Calculated properties

With r2SCAN meta-GGA, we obtain for Fe14CoGe (space group Cmmm) a density of states within about 0.4 eV of the Fermi energy of 0.546 states/eV per atom, a spin polarisation near the Fermi level of -40.88 % and a max. atomic spin moment m$_{s}$ of 2.809 μB. Calculations on a neutral Ti-on-Au antisite in tetragonal SnAu$_{2}$Ti (space group P4/mmm) (supercell size: 32 atoms) with r2SCAN meta-GGA yield a density of states within about 0.4 eV of the Fermi energy of 0.679 states/eV per atom.